Calculated properties

| compound | space group | system | method | result |
|---|---|---|---|---|
| La<sub>2</sub>Se<sub>2</sub>S | Cmc2<sub>1</sub> | - | r2SCAN+rVV10 and r2SCAN | electron Frohlich coupling 1.32; electron polaron binding 35 meV; electron polaron mass 0.59 m_e; hole Frohlich coupling 1.81; hole polaron binding 48 meV; hole polaron mass 1.1 m_e |
| SrCaCdP2 | Cmc21 | - | r2SCAN+rVV10 | highest phonon frequency 327 cm-1; highest longitudinal phonon frequency at gamma 327 cm-1; mean phonon frequency 173 cm-1; Debye temperature of the mean phonon frequency 331 K; widest phonon gap 0 cm-1; zero point energy 32.1 meV/atom |
| LaO(NO3) | Pcca | - | r2SCAN+rVV10 and r2SCAN | hole Frohlich coupling 5.95; mean longitudinal polar phonon 55 meV |
| Al6(BO3)5F3 | P63/m | at 300 K | r2SCAN | lattice thermal conductivity within one 100 nm grain (a) 6.8 W/(m K); lattice thermal conductivity within one 100 nm grain (b) 6.8 W/(m K); lattice thermal conductivity within one 100 nm grain (c) 14 W/(m K) |